First-principles data

Within DFT-r2SCAN, RaPu(PO4)2 (C2/c) is found to have a modulus of the Pu atomic spin moment with SO coupling of 3.50 Bohr magnetons and a total spin magnetization with SOC of 3.86 μB per formula unit.